Compound  Symmetry  System  Functional  Remark  Result  measured
ordered Ba0.5Ca0.5O  Pnma, no. 62  -  r²SCAN  -  computed bandgap energy 3.30 eV  -
HgZr  P4/mmm, no. 123  -  GGA-PBE  -  crystallographic density Dx 11.28 g cm⁻³; E_compound − E_competing phases -57 meV/atom; crystal binding energy relative to isolated atoms 3.38 eV per atom; electronic DOS g(EF) 1.07 per eV per atom  -
CdCu3InZn  P63mc, no. 186  -  r²SCAN  -  crystallographic density Dx 9.03 g cm⁻³; E_compound − E_competing phases 1 meV/atom; crystal binding energy relative to isolated atoms 2.83 eV per atom; electronic DOS g(EF) 0.18 per eV per atom  -
ThRuP  I41md  -  r²SCAN  -  enthalpy of formation -1.14 eV per atom  -
InP containing 5.5×10¹⁶ cadmium atoms/cm³ at a strain of +0.22%  -  -  VASP (PBEsol)  -  impurity binding energy 41.2 meV; root mean square (RMS) radius 2.67 nm; freeze-out temperature Tf 133 K  -
B3Ir2Ru2(0001) surface  R3m, no. 160  -  learned potential, on a structure that it relaxed and DFT didn't  -  nitrogen adatom adsorption energy Ead predicted by an ML potential on its own relaxed structure 0.56 eV; oxygen adatom adsorption energy Ead predicted by an ML potential on its own relaxed structure 0.79 eV; ΔE_ads(N*) − ΔE_ads(O*) (MLFF energies, MLFF-optimised structures) -0.22 eV  -
Ba3Br2MgS3  P63/mcm, no. 193  -  r²SCAN  -  atomic volume 27.8 A^3/atom  -
Rh/ZnSe(2 ML)/GaP(110)  -  -  Ours   (LDA)  -  Schottky barrier height for electrons 1.76 eV; log₁₀(midgap DOS) 13.30 per eV and cm²; work of separation (WoS) 1.09 J m⁻²; Fermi-level pinning slope S 0.17  -
BaBr2·2H2O  P4/nmm, no. 129  -  r²SCAN  -  crystallographic density Dx 3.57 g cm⁻³; E_compound − E_competing phases 43 meV/atom; crystal binding energy relative to isolated atoms 3.72 eV per atom  BaBr2(H2O)2 (C2/c): density 3.7 g/cm³ (298 K)
O in Al26Ga22N48  -  -  VASP (PBEsol, Makov-Payne)  -  (+/−) CTL depth -0.273 eV; effective U 0.633 eV  -
Sc3Si5/Si (Zr first, Ga fraction 1/3 in plane 1, doping 3 × 10²⁰ cm⁻³)  -  -  Ours   (LDA)  -  Schottky barrier height for electrons -0.0152 eV; work of separation (WoS) 2.86 J m⁻²; depth of the Fermi level in the slab's own bands 0.015 eV; log₁₀ of the contact resistivity for p-type doping -8.55 Ω cm²  -
C3CaCsN3  Fm-3m, no. 225  -  r2SCAN+rVV10  -  atomic volume 28.1 A^3/atom  -
InO4Rb2Sc  C2/m, no. 12  -  HSE  -  computed bandgap energy 4.37 eV  -
Zn on 3-plane ZnS on Si(110)  -  -  Ours   (PBE)  -  Schottky barrier height for electrons 0.924 eV; log₁₀(midgap DOS) 12.94 per eV and cm²; work of separation (WoS) 0.877 J m⁻²  -
Pd5PbP  P4/mmm  -  r²SCAN  -  atomic volume 16.1 A^3/atom  -
CaO4Rh2  P21/m, no. 11  ion: Ca, by: vacancy, directions: 1  r2SCAN (on a learned potential's structures, which DFT didn't relax again where its forces were small, with any size correction from that potential's own relaxations)  -  calcium vacancy migration energy 0.53 eV  -
Ru: the Ru(0001) surface with 1 O, 2 Ru and 1 H added, structure 6e605e  -  -  r²SCAN  -  total energy change from the initial state 0.06 eV  -
B2Ir3Sc  P6/mmm, no. 191  -  r²SCAN  -  crystallographic density Dx 13.85 g cm⁻³; E_compound − E_competing phases 60 meV/atom; crystal binding energy relative to isolated atoms 6.96 eV per atom; electronic DOS g(EF) 0.14 per eV per atom  -
Al3C3La  Pm-3n, no. 223  -  r²SCAN  -  crystallographic density Dx 4.58 g cm⁻³; E_compound − E_competing phases 135 meV/atom; crystal binding energy relative to isolated atoms 5.53 eV per atom  -
TaSi2  I4/mmm  -  r²SCAN  -  crystallographic density Dx 9.05 g cm⁻³; E_compound − E_competing phases 82 meV/atom; crystal binding energy relative to isolated atoms 6.14 eV per atom; electronic DOS g(EF) 0.26 per eV per atom  TaSi2 (C40, P6222): density 9140 kg/m³
HIn3La3Ni3  P3, no. 143  spin polarization neglected  r²SCAN  -  enthalpy of formation -0.50 eV per atom  -
barium divanadate  P-1, no. 2  -  r²SCAN  -  crystallographic density Dx 4.50 g cm⁻³; E_compound − E_competing phases -19 meV/atom; crystal binding energy relative to isolated atoms 6.08 eV per atom  -
Li-doped SnSe (10^19.62 cm⁻³) grown at 283 °C with an anion share of 1  -  -  Ours   (r2SCAN)  an upper limit  log₁₀ of the charge carried by compensating defects in e per cm³ 12  -
B1 tantalum(IV) carbide(100) surface  -  -  GGA-PBE  -  surface energy σ 1.56 J m⁻²  TaC (phase not stated): mean surface energy 1.29 J/m² (1373 K)